rutile tin dioxide, Sn vacancy (VSn), charge -2, spin 1, about Ci symmetry, nucleus: O with 3 Sn at 2.07 to 2.08 Å, 2.63 Å from the atom with the most spin, mean of 2 alike / PBEsol on HSE06 geometries (remark: this charge is never the stable one) / isotropic hyperfine parameter a for ¹⁷O: -3.91 MHz / anisotropic part b of the ¹⁷O hyperfine interaction (A∥ = a_iso + 2b): -8.14 MHz / ¹⁷O quadrupolar coupling constant CQ: 5.03 MHz / net unpaired spin inside the atomic Voronoi polyhedron: 0.100 electrons
m-hafnium oxide, Si-for-Hf substitution (SiHf), charge -1, spin 1/2, about C1 symmetry, nucleus: O with 1 Si at 1.67 Å and 2 Hf at 2.10 to 2.18 Å, 1.67 Å from the atom with the most spin / PBEsol on HSE06 geometries / isotropic hyperfine parameter a for ¹⁷O: -47.1 MHz / anisotropic part b of the ¹⁷O hyperfine interaction (A∥ = a_iso + 2b): -8.70 MHz / ¹⁷O quadrupolar coupling constant CQ: -2.71 MHz / net unpaired spin inside the atomic Voronoi polyhedron: 0.055 electrons